Relaxed structures from a DFT study of As on Si's site near the interface of SiO2 on Si(001) (model 3)

They can include metastable forms and reference structures, such as a clean host or a free molecule. Learned potentials proposed many of the starting structures, and made any amorphous part.

A periodic cell (AsH6O69Si132, net moment 1 μB), relaxed in r2SCAN:
208
Lattice="10.8886 0 0 0 10.8886 0 0.5359 0.1607 30.0152" pbc="T T T"
O 2.601 8.163 0.077
O 8.327 2.686 0.282
Si 4.415 4.119 0.587
Si 1.513 7.021 0.619
Si 1.31 1.341 0.716
Si 7.227 1.549 0.745
O 5.097 8.968 0.739
Si 9.213 9.104 0.741
Si 9.475 3.721 0.838
Si 7.674 7.276 0.751
Si 3.515 8.999 1.143
Si 2.804 5.391 1.811
Si 5.675 2.778 2.034
Si 8.427 5.456 2.011
Si 5.88 8.1 1.963
Si 0.087 8.204 2.045
Si 2.75 0.092 2.053
Si 8.301 10.832 2.072
Si 0.073 2.609 2.205
Si 4.202 6.86 3.149
Si 4.255 1.389 3.342
Si 1.521 4.084 3.339
Si 6.981 4.165 3.396
Si 9.736 6.779 3.446
Si 1.425 9.584 3.423
Si 9.617 1.263 3.512
Si 6.933 9.548 3.47
Si 2.868 8.169 4.647
Si 2.878 2.733 4.713
Si 5.54 5.505 4.673
Si 5.558 0.026 4.768
Si 8.291 2.741 4.758
Si 0.204 5.425 4.772
Si 8.321 8.149 4.766
Si 0.102 10.862 4.86
Si 1.505 1.379 6.104
Si 6.928 1.391 6.119
Si 4.232 4.115 6.071
Si 9.69 4.071 6.105
Si 1.555 6.82 6.091
Si 6.917 6.809 6.091
Si 4.191 9.519 6.076
Si 9.643 9.494 6.175
Si 8.303 5.44 7.432
Si 2.849 10.889 7.447
Si 0.148 2.72 7.48
Si 5.577 2.758 7.455
Si 2.886 5.457 7.464
Si 0.161 8.144 7.467
Si 5.568 8.185 7.451
Si 8.286 10.903 7.483
Si 4.21 1.384 8.785
Si 9.664 1.364 8.846
Si 1.517 4.086 8.816
Si 6.958 4.094 8.821
Si 4.235 6.823 8.841
Si 9.675 6.784 8.801
Si 1.496 9.529 8.821
Si 6.912 9.55 8.828
Si 8.298 8.155 10.128
Si 2.882 2.732 10.177
Si 8.302 2.736 10.204
Si 11.035 5.428 10.165
Si 5.612 5.458 10.185
Si 2.858 8.189 10.193
Si 5.548 10.939 10.164
Si 11.031 10.88 10.191
Si 1.529 1.36 11.529
Si 4.257 4.094 11.544
Si 1.509 6.777 11.524
Si 6.976 6.818 11.544
Si 9.634 9.498 11.501
Si 4.201 9.595 11.539
Si 6.886 1.403 11.551
Si 9.689 4.093 11.558
Si 10.968 8.091 12.837
Si 5.594 8.229 12.825
Si 8.224 10.849 12.813
Si 11.071 2.715 12.873
Si 2.917 5.458 12.896
Si 8.336 5.46 12.932
Si 5.578 2.782 12.991
Si 2.86 10.931 12.96
Si 9.606 1.319 14.076
Si 1.438 9.439 14.133
Si 1.575 4.065 14.237
Si 4.29 6.898 14.209
Si 9.676 6.798 14.343
Si 6.902 9.533 14.262
Si 4.218 1.42 14.384
Si 6.982 4.166 14.354
Si 10.898 10.76 15.39
Si 8.393 2.683 15.544
Si 2.823 8.182 15.524
Si 11.115 5.398 15.606
Si 8.281 8.208 15.649
Si 5.777 5.771 15.655
Si 5.596 10.914 15.679
Si 3.069 2.988 15.757
O 1.089 0.899 16.079
Si 10.13 3.648 16.797
Si 7.279 1.158 16.934
Si 4.232 4.643 16.873
Si 1.804 6.573 16.903
Si 4.009 9.647 16.883
Si 9.422 9.771 16.917
Si 0.851 2.012 17.234
O 2.365 2.612 17.249
Si 6.922 7.147 17.251
O 3.027 5.619 17.436
O 8.361 10.917 17.447
H 3.101 10.578 17.611
O 5.023 4.015 18.15
O 6.757 1.999 18.232
H 9.736 4.017 18.169
O 1.091 7.223 18.215
O 10.007 9.009 18.248
Si 5.382 8.552 18.373
O 0.355 1.201 18.542
Si 6.323 3.414 18.886
O 7.569 4.462 18.89
O 9.57 6.444 18.938
Si 10.627 7.684 18.96
Si 7.992 6.03 19.112
O 5.998 9.83 19.227
O 4.756 7.535 19.511
Si 10.941 1.226 20.125
O 9.343 1.162 20.445
O 5.866 3.137 20.394
O 11.039 8.117 20.463
O 4.677 0.801 20.745
O 0.681 2.593 20.684
O 7.715 6.332 20.697
Si 5.661 10.411 20.709
O 0.713 10.765 20.75
O 3.273 2.968 21.003
Si 4.555 7.682 21.118
Si 4.734 2.348 21.23
O 1.611 4.962 21.407
Si 10.936 9.434 21.399
O 7.048 10.901 21.352
O 3.031 7.277 21.475
O 4.923 9.213 21.524
Si 8.608 0.266 21.591
Si 1.801 3.342 21.568
O 9.357 9.72 21.645
O 5.51 6.688 21.949
Si 7.005 6.121 22.144
Si 2.344 6.079 22.319
O 6.98 4.567 22.617
O 5.222 2.52 22.767
O 0.784 9.166 22.803
O 8.777 1.029 22.996
O 1.558 2.824 23.076
O 3.498 5.282 23.127
O 7.707 6.985 23.32
O 1.348 6.689 23.428
Si 6.214 3.51 23.589
H 2.005 3.256 23.812
Si 0.659 8.047 23.958
O 10.018 7.71 24.251
O 7.241 2.591 24.427
Si 8.119 1.232 24.45
O 5.348 4.362 24.661
Si 3.942 5.147 24.666
Si 8.562 7.216 24.672
O 7.213 10.81 24.808
O 2.748 4.249 25.313
O 1.342 8.587 25.301
O 4.095 6.601 25.351
O 9.35 1.419 25.481
O 8.659 5.806 25.481
O 7.942 8.375 25.625
O 5.438 8.913 25.681
H 2.799 10.614 25.74
Si 6.907 9.603 25.853
O 0.746 2.719 26.157
Si 4.568 7.74 26.405
Si 2.142 9.473 26.387
Si 10.141 2.239 26.617
Si 2.028 3.594 26.605
O 9.297 3.591 26.936
Si 8.902 5.165 26.948
O 3.27 8.48 27.034
O 3.122 2.643 27.326
O 7.029 10.274 27.337
O 5.118 4.386 27.365
O 5.591 1.723 27.478
O 1.121 10.032 27.51
O 1.613 4.809 27.579
O 5.45 6.998 27.556
O 10.118 5.989 27.66
O 7.544 5.346 27.796
O 10.333 1.21 27.86
Si 4.607 2.939 27.903
Si 5.979 5.563 28.092
As 5.951 0.246 28.458
Si 11.388 5.484 28.53
Si 11.054 10.815 28.549
O 10.005 9.753 29.191
O 1.199 6.702 29.318
O 7.256 0.986 29.382
H 7.787 7.217 29.366
O 4.532 3.103 29.52
O 10.876 4.356 29.557
O 5.741 5.421 29.699
O 1.012 0.431 29.825
H 2.469 2.465 29.822

A periodic cell (AsH6O69Si132, charge -1), relaxed in r2SCAN:
208
Lattice="10.8886 0 0 0 10.8886 0 0.5359 0.1607 30.0152" pbc="T T T"
O 8.296 2.678 0.248
O 2.815 8.103 0.209
Si 4.414 4.169 0.552
Si 1.365 1.279 0.709
Si 7.153 1.56 0.696
Si 1.625 7.063 0.653
Si 4.051 9.11 0.688
Si 9.424 3.725 0.827
Si 7.444 7.362 0.807
Si 9.119 9.109 0.752
Si 2.8 5.362 1.856
Si 2.903 10.851 1.906
Si 5.649 2.803 2.017
Si 8.34 5.49 1.97
Si 0.073 8.212 1.985
Si 5.588 8.075 2.1
Si 8.221 10.845 2.061
Si 0.054 2.568 2.162
Si 4.231 1.37 3.291
Si 1.479 4.041 3.328
Si 4.207 6.649 3.341
Si 1.494 9.551 3.325
Si 6.984 4.137 3.393
Si 9.717 6.773 3.386
Si 6.847 9.534 3.442
Si 9.609 1.221 3.485
Si 2.856 8.12 4.644
Si 2.858 2.696 4.688
Si 8.299 2.708 4.745
Si 0.169 5.412 4.739
Si 8.291 8.145 4.713
Si 5.532 0.037 4.759
Si 5.566 5.393 4.773
Si 0.15 10.818 4.788
Si 1.494 1.349 6.084
Si 6.923 1.373 6.112
Si 4.209 4.034 6.104
Si 9.678 4.056 6.093
Si 1.523 6.792 6.077
Si 6.928 6.8 6.093
Si 4.176 9.505 6.058
Si 9.652 9.472 6.115
Si 8.301 5.424 7.434
Si 5.561 8.175 7.438
Si 2.835 10.865 7.439
Si 8.298 10.88 7.449
Si 0.141 2.702 7.461
Si 5.571 2.71 7.479
Si 2.87 5.433 7.452
Si 0.139 8.124 7.45
Si 4.198 1.345 8.796
Si 9.656 1.349 8.83
Si 1.506 4.066 8.811
Si 6.946 4.081 8.82
Si 4.223 6.808 8.824
Si 9.669 6.768 8.802
Si 1.477 9.51 8.809
Si 6.917 9.537 8.809
Si 8.291 8.143 10.124
Si 2.876 2.716 10.173
Si 8.296 2.723 10.196
Si 5.601 5.45 10.179
Si 11.03 5.413 10.164
Si 2.846 8.175 10.181
Si 5.551 10.914 10.164
Si 11.021 10.869 10.182
Si 1.518 1.35 11.525
Si 6.879 1.394 11.548
Si 4.247 4.086 11.54
Si 1.502 6.768 11.522
Si 6.964 6.811 11.541
Si 9.625 9.491 11.496
Si 4.194 9.577 11.533
Si 9.678 4.082 11.555
Si 10.963 8.088 12.836
Si 5.584 8.22 12.828
Si 8.218 10.843 12.813
Si 11.064 2.709 12.871
Si 2.912 5.452 12.896
Si 8.327 5.455 12.929
Si 5.571 2.779 12.989
Si 2.856 10.924 12.954
Si 9.599 1.317 14.074
Si 1.432 9.438 14.135
Si 1.566 4.065 14.236
Si 4.282 6.894 14.216
Si 9.665 6.799 14.341
Si 6.89 9.533 14.263
Si 4.209 1.419 14.381
Si 6.971 4.168 14.356
Si 10.89 10.763 15.391
Si 8.386 2.686 15.54
Si 2.818 8.183 15.532
Si 11.109 5.405 15.604
Si 5.772 5.776 15.668
Si 8.268 8.209 15.651
Si 5.59 10.92 15.682
Si 3.062 2.991 15.755
O 1.074 0.899 16.095
Si 10.119 3.657 16.791
Si 7.273 1.168 16.938
Si 4.226 4.644 16.879
Si 1.795 6.577 16.911
Si 4.002 9.655 16.889
Si 9.411 9.775 16.911
Si 0.84 2.025 17.237
O 2.356 2.619 17.247
Si 6.91 7.164 17.268
O 3.017 5.617 17.442
O 8.354 10.923 17.446
H 3.088 10.59 17.603
O 6.764 2.017 18.237
O 5.018 4.016 18.155
H 9.72 4.03 18.161
O 1.08 7.224 18.225
O 10.003 9.016 18.239
Si 5.377 8.581 18.393
O 0.34 1.24 18.557
Si 6.324 3.43 18.895
O 7.564 4.486 18.897
O 9.561 6.463 18.959
Si 10.622 7.701 18.97
Si 7.982 6.053 19.136
O 5.993 9.866 19.237
O 4.751 7.572 19.535
Si 10.939 1.274 20.144
O 5.874 3.16 20.405
O 9.344 1.219 20.472
O 11.035 8.158 20.464
O 4.671 0.843 20.747
O 0.693 2.638 20.693
O 7.702 6.357 20.717
Si 5.661 10.458 20.72
O 0.709 10.805 20.753
O 3.278 3.016 20.997
Si 4.549 7.732 21.145
Si 4.732 2.387 21.244
O 1.624 5.01 21.415
Si 10.928 9.476 21.403
O 7.048 10.958 21.354
O 3.024 7.332 21.496
O 4.919 9.265 21.535
Si 8.607 0.318 21.618
Si 1.812 3.392 21.579
O 9.348 9.764 21.636
O 5.512 6.752 21.977
Si 6.998 6.162 22.177
Si 2.335 6.133 22.344
O 6.942 4.609 22.629
O 5.204 2.559 22.781
O 0.775 9.213 22.803
O 8.786 1.065 23.024
O 1.579 2.873 23.085
O 3.493 5.361 23.16
O 7.722 7.006 23.349
O 1.3 6.735 23.417
Si 6.188 3.552 23.616
H 1.989 3.326 23.833
Si 0.644 8.102 23.969
O 9.998 7.807 24.277
O 7.248 2.647 24.414
Si 8.114 1.285 24.481
O 5.317 4.4 24.681
Si 3.922 5.209 24.712
Si 8.553 7.281 24.716
O 7.212 10.861 24.805
O 2.695 4.319 25.308
O 1.367 8.63 25.289
O 4.081 6.663 25.388
O 9.342 1.494 25.507
O 8.698 5.885 25.538
O 7.897 8.436 25.638
O 5.394 8.983 25.613
H 2.736 10.701 25.788
Si 6.857 9.673 25.866
O 0.761 2.723 26.197
Si 4.564 7.831 26.415
Si 2.114 9.528 26.41
Si 2.043 3.618 26.623
Si 10.14 2.289 26.66
O 9.335 3.667 26.98
Si 8.913 5.236 27.012
O 3.26 8.557 27.052
O 5.835 2.094 27.331
O 3.195 2.708 27.281
O 6.924 10.321 27.34
O 4.997 4.64 27.362
O 1.039 10.021 27.511
O 1.593 4.821 27.596
O 5.503 7.158 27.558
O 10.124 6.057 27.749
Si 4.704 3.086 27.807
O 7.526 5.407 27.817
O 10.308 1.24 27.892
Si 5.963 5.706 28.108
As 5.76 0.318 28.392
Si 0.531 5.526 28.578
Si 11.002 10.821 28.57
O 9.935 9.775 29.209
O 1.322 6.709 29.345
O 7.083 0.972 29.421
O 4.548 3.206 29.448
H 7.676 7.306 29.394
O 5.612 9.624 29.531
O 10.885 4.404 29.604
O 5.727 5.528 29.72
O 1.004 0.402 29.829
H 2.51 2.415 29.81

A periodic cell (AsH6O69Si132, net moment 1 μB), relaxed in r2SCAN:
208
Lattice="10.8886 0 0 0 10.8886 0 0.5359 0.1607 30.0152" pbc="T T T"
O 2.604 8.128 0.166
O 8.308 2.712 0.306
Si 3.474 9.497 0.362
Si 4.398 4.101 0.588
Si 1.506 7.016 0.659
Si 9.164 9.099 0.749
Si 1.262 1.365 0.76
Si 7.221 1.561 0.75
Si 7.558 7.315 0.779
O 4.994 9.054 0.789
Si 9.441 3.761 0.859
Si 2.784 5.366 1.827
Si 2.716 0.079 2.045
Si 5.649 2.764 2.04
Si 8.363 5.487 2.012
Si 5.729 8.142 1.966
Si 0.043 8.189 2.045
Si 8.269 10.829 2.081
Si 10.907 2.633 2.227
Si 4.205 6.765 3.207
Si 4.221 1.376 3.335
Si 1.492 4.075 3.354
Si 6.965 4.146 3.398
Si 1.415 9.552 3.398
Si 9.594 1.249 3.521
Si 9.695 6.777 3.451
Si 6.879 9.544 3.461
Si 2.856 8.145 4.634
Si 2.857 2.723 4.716
Si 5.541 5.477 4.701
Si 5.532 0.03 4.771
Si 8.272 2.727 4.77
Si 0.173 5.423 4.773
Si 8.284 8.154 4.761
Si 0.106 10.843 4.845
Si 1.489 1.366 6.104
Si 6.902 1.387 6.128
Si 4.207 4.101 6.081
Si 9.671 4.062 6.11
Si 1.529 6.816 6.085
Si 6.904 6.809 6.102
Si 4.171 9.51 6.068
Si 9.625 9.493 6.163
Si 8.289 5.433 7.439
Si 2.832 10.876 7.447
Si 11.021 2.71 7.48
Si 5.557 2.753 7.465
Si 2.863 5.456 7.464
Si 0.14 8.143 7.462
Si 5.547 8.181 7.453
Si 8.271 10.899 7.48
Si 4.191 1.372 8.789
Si 9.647 1.358 8.848
Si 1.501 4.078 8.817
Si 6.941 4.09 8.827
Si 4.215 6.818 8.842
Si 9.662 6.779 8.802
Si 1.476 9.523 8.822
Si 6.899 9.544 8.827
Si 8.285 8.15 10.129
Si 2.867 2.725 10.179
Si 8.288 2.732 10.206
Si 11.021 5.421 10.166
Si 5.596 5.455 10.188
Si 2.841 8.184 10.193
Si 5.537 10.933 10.165
Si 11.015 10.875 10.193
Si 1.514 1.355 11.531
Si 4.243 4.087 11.545
Si 1.496 6.771 11.524
Si 6.963 6.814 11.546
Si 9.62 9.492 11.503
Si 4.188 9.589 11.538
Si 6.875 1.398 11.552
Si 9.675 4.088 11.56
Si 10.957 8.085 12.838
Si 5.582 8.225 12.825
Si 8.213 10.845 12.815
Si 11.058 2.711 12.876
Si 2.906 5.453 12.896
Si 8.324 5.455 12.934
Si 5.568 2.777 12.992
Si 2.849 10.927 12.96
Si 9.595 1.314 14.079
Si 1.428 9.433 14.133
Si 1.564 4.062 14.237
Si 4.28 6.894 14.209
Si 9.667 6.792 14.344
Si 6.891 9.529 14.263
Si 4.209 1.415 14.383
Si 6.973 4.161 14.357
Si 10.891 10.757 15.392
Si 8.384 2.68 15.548
Si 2.815 8.178 15.526
Si 11.106 5.393 15.61
Si 8.275 8.206 15.646
Si 5.77 5.769 15.655
Si 5.586 10.909 15.681
Si 3.065 2.987 15.75
O 1.086 0.895 16.076
Si 10.126 3.639 16.801
Si 7.27 1.152 16.936
Si 4.226 4.641 16.872
Si 1.796 6.57 16.906
Si 4.002 9.641 16.887
Si 9.416 9.768 16.918
Si 0.854 2.007 17.232
O 2.366 2.611 17.243
Si 6.919 7.145 17.247
O 3.019 5.614 17.438
O 8.354 10.913 17.447
H 3.095 10.569 17.618
O 5.015 4.007 18.147
O 6.746 1.991 18.236
H 9.737 4.006 18.176
O 1.087 7.222 18.219
O 10.001 9.006 18.249
Si 5.384 8.55 18.373
O 0.38 1.198 18.548
Si 6.316 3.41 18.883
O 7.565 4.456 18.874
O 9.568 6.44 18.934
Si 10.623 7.682 18.962
Si 7.99 6.022 19.103
O 6 9.831 19.224
O 4.769 7.531 19.516
Si 10.952 1.224 20.127
O 9.35 1.154 20.422
O 5.863 3.143 20.395
O 11.032 8.117 20.466
O 4.679 0.804 20.74
O 0.68 2.592 20.699
O 7.713 6.314 20.689
Si 5.666 10.416 20.705
O 0.718 10.762 20.759
O 3.271 2.968 21.004
Si 4.568 7.684 21.122
Si 4.734 2.349 21.23
O 7.054 10.909 21.345
O 1.615 4.963 21.431
Si 10.937 9.432 21.407
O 3.046 7.271 21.477
O 4.93 9.218 21.524
Si 8.615 0.274 21.579
Si 1.803 3.341 21.58
O 9.36 9.726 21.654
O 5.526 6.7 21.961
Si 7.013 6.11 22.141
Si 2.366 6.078 22.332
O 6.972 4.559 22.619
O 5.219 2.515 22.768
O 0.786 9.159 22.808
O 8.796 1.063 22.968
O 1.571 2.82 23.088
O 3.524 5.278 23.133
O 7.744 6.962 23.307
O 1.397 6.699 23.456
Si 6.211 3.501 23.593
H 2.007 3.263 23.823
Si 0.683 8.048 23.973
O 10.05 7.673 24.262
Si 8.136 1.234 24.426
O 7.243 2.581 24.425
O 5.351 4.345 24.676
Si 3.957 5.153 24.678
Si 8.587 7.189 24.665
O 7.242 10.79 24.739
O 2.746 4.28 25.331
O 4.138 6.613 25.348
O 1.35 8.614 25.315
O 9.36 1.419 25.466
O 8.661 5.788 25.489
O 7.963 8.361 25.598
O 5.469 8.935 25.721
Si 6.955 9.607 25.817
H 2.803 10.633 25.795
O 0.75 2.725 26.157
Si 4.594 7.746 26.417
Si 2.15 9.477 26.42
Si 10.146 2.232 26.613
Si 2.031 3.597 26.613
O 9.299 3.579 26.946
Si 8.909 5.155 26.96
O 3.287 8.474 27.042
O 3.132 2.636 27.311
O 7.156 10.329 27.268
O 5.121 4.387 27.372
O 5.606 1.73 27.455
O 1.618 4.792 27.613
O 5.463 6.999 27.574
O 1.132 10.006 27.562
O 10.129 5.982 27.662
O 10.339 1.193 27.846
O 7.551 5.339 27.812
Si 4.612 2.933 27.897
Si 5.985 5.557 28.106
As 6.047 0.254 28.396
Si 11.391 5.482 28.551
Si 11.044 10.808 28.571
O 9.982 9.752 29.204
O 1.21 6.693 29.343
O 7.301 1.031 29.352
H 7.732 7.235 29.38
O 4.53 3.083 29.514
O 10.857 4.368 29.58
O 5.733 5.406 29.709
O 0.979 0.446 29.854
H 2.439 2.484 29.867

A periodic cell (AsH6O69Si132, charge +1), relaxed in r2SCAN:
208
Lattice="10.8886 0 0 0 10.8886 0 0.5359 0.1607 30.0152" pbc="T T T"
O 2.846 7.958 0.13
O 8.292 2.724 0.262
Si 4.406 4.064 0.588
Si 1.58 6.961 0.628
Si 1.223 1.463 0.717
Si 7.225 1.566 0.743
Si 7.575 7.334 0.713
Si 4.051 8.838 0.689
Si 9.199 9.123 0.72
Si 9.415 3.782 0.827
O 3.674 10.356 0.944
Si 2.782 5.305 1.84
Si 8.368 5.52 1.983
Si 5.753 8.018 2.018
Si 0.119 8.226 1.974
Si 2.723 0.303 2.064
Si 5.677 2.784 2.055
Si 8.288 10.841 2.061
Si 10.855 2.658 2.229
Si 4.171 6.697 3.257
Si 1.465 9.621 3.336
Si 4.222 1.493 3.407
Si 1.453 4.079 3.373
Si 6.988 4.177 3.394
Si 9.725 6.827 3.393
Si 6.841 9.597 3.409
Si 9.582 1.258 3.531
Si 2.86 8.181 4.619
Si 5.563 5.467 4.736
Si 8.275 8.188 4.705
Si 5.514 0.063 4.77
Si 2.831 2.788 4.771
Si 8.275 2.75 4.774
Si 0.154 5.465 4.762
Si 0.13 10.867 4.822
Si 1.485 1.385 6.119
Si 6.903 1.408 6.125
Si 4.201 4.135 6.122
Si 9.672 4.09 6.109
Si 1.523 6.848 6.069
Si 6.923 6.842 6.09
Si 4.175 9.529 6.069
Si 9.625 9.518 6.127
Si 8.29 5.457 7.437
Si 5.558 8.205 7.448
Si 11.018 8.166 7.447
Si 11.019 2.737 7.484
Si 5.555 2.764 7.475
Si 2.86 5.505 7.474
Si 2.831 10.893 7.45
Si 8.282 10.924 7.466
Si 4.189 1.386 8.795
Si 9.646 1.383 8.847
Si 1.503 4.106 8.816
Si 6.939 4.113 8.825
Si 9.665 6.8 8.799
Si 4.221 6.852 8.846
Si 1.467 9.542 8.816
Si 6.909 9.57 8.818
Si 8.287 8.171 10.125
Si 5.543 0.062 10.164
Si 2.867 2.748 10.178
Si 8.286 2.754 10.206
Si 11.021 5.443 10.166
Si 5.594 5.476 10.187
Si 2.838 8.211 10.193
Si 11.014 10.898 10.191
Si 1.514 1.376 11.529
Si 4.244 4.106 11.546
Si 1.499 6.79 11.524
Si 6.965 6.833 11.542
Si 9.622 9.512 11.501
Si 4.189 9.611 11.538
Si 6.874 1.418 11.552
Si 9.676 4.107 11.559
Si 10.959 8.103 12.836
Si 5.582 8.242 12.822
Si 8.212 10.863 12.813
Si 11.057 2.728 12.875
Si 2.906 5.47 12.897
Si 8.324 5.474 12.932
Si 5.567 2.794 12.993
Si 2.85 10.948 12.959
Si 9.595 1.329 14.077
Si 1.432 9.45 14.13
Si 1.565 4.077 14.238
Si 4.282 6.908 14.208
Si 9.67 6.808 14.342
Si 6.891 9.544 14.261
Si 4.209 1.431 14.386
Si 6.974 4.177 14.354
Si 10.892 10.771 15.389
Si 8.384 2.694 15.546
Si 2.818 8.193 15.522
Si 11.106 5.407 15.608
Si 8.277 8.222 15.643
Si 5.771 5.782 15.653
Si 5.586 10.921 15.68
Si 3.062 3 15.757
O 1.086 0.915 16.064
Si 10.125 3.653 16.8
Si 7.27 1.165 16.934
Si 4.226 4.654 16.873
Si 1.798 6.585 16.9
Si 4.003 9.651 16.889
Si 9.418 9.782 16.919
Si 0.849 2.016 17.231
O 2.36 2.622 17.246
Si 6.923 7.155 17.243
O 3.021 5.631 17.432
O 8.355 10.927 17.443
H 3.094 10.582 17.614
O 5.016 4.024 18.148
O 6.744 2.003 18.231
H 9.733 4.021 18.172
O 1.089 7.241 18.209
O 9.999 9.018 18.249
Si 5.388 8.556 18.373
O 0.361 1.192 18.534
Si 6.317 3.421 18.883
O 7.566 4.465 18.874
O 9.573 6.448 18.924
Si 10.625 7.692 18.958
Si 7.996 6.031 19.097
O 6.002 9.835 19.225
O 4.783 7.528 19.512
Si 10.948 1.218 20.117
O 9.35 1.149 20.435
O 5.863 3.148 20.394
O 11.038 8.117 20.463
O 0.681 2.591 20.673
O 7.721 6.328 20.683
Si 5.67 10.411 20.71
O 0.724 10.762 20.75
O 4.691 0.803 20.752
O 3.273 2.962 21.007
Si 4.577 7.677 21.118
Si 4.738 2.351 21.23
O 1.612 4.958 21.409
Si 10.951 9.432 21.404
O 7.061 10.89 21.356
O 3.054 7.262 21.467
O 4.933 9.21 21.525
Si 8.62 0.262 21.589
Si 1.798 3.336 21.561
O 9.375 9.721 21.671
O 5.532 6.692 21.963
Si 7.026 6.111 22.132
Si 2.366 6.067 22.31
O 7.001 4.559 22.611
O 5.227 2.527 22.769
O 0.81 9.156 22.802
O 8.787 1.044 22.987
O 1.547 2.817 23.07
O 3.52 5.254 23.11
O 7.753 6.964 23.304
O 1.405 6.686 23.446
Si 6.229 3.51 23.584
H 2.015 3.236 23.798
Si 0.702 8.04 23.959
O 10.068 7.677 24.26
Si 8.127 1.23 24.438
O 7.241 2.583 24.437
Si 3.964 5.141 24.647
O 5.378 4.374 24.663
Si 8.605 7.19 24.653
O 7.226 10.797 24.787
O 2.786 4.242 25.324
O 4.108 6.602 25.329
O 1.374 8.594 25.309
O 9.347 1.413 25.486
O 8.68 5.792 25.488
O 7.985 8.357 25.599
O 5.482 8.893 25.741
Si 6.959 9.582 25.826
H 2.843 10.61 25.779
O 0.762 2.713 26.116
Si 4.587 7.706 26.408
Si 2.174 9.463 26.403
Si 10.163 2.238 26.596
Si 2.042 3.575 26.589
O 9.337 3.594 26.95
Si 8.931 5.164 26.954
O 3.301 8.46 27.056
O 3.111 2.608 27.331
O 7.151 10.264 27.309
O 5.2 4.243 27.384
O 5.489 1.54 27.534
O 1.165 10.012 27.549
O 1.619 4.774 27.583
O 5.431 6.909 27.56
O 10.142 6.003 27.67
O 10.379 1.221 27.848
O 7.574 5.335 27.818
Si 4.592 2.838 27.933
Si 5.996 5.479 28.085
Si 0.527 5.485 28.525
Si 11.087 10.83 28.549
As 6.051 11.007 28.458
O 10.005 9.791 29.185
O 1.287 6.687 29.303
H 7.71 7.268 29.324
O 7.263 0.99 29.381
O 4.512 3.027 29.548
O 10.877 4.4 29.587
O 5.723 5.365 29.694
O 1.041 0.457 29.833
H 2.308 2.632 29.817
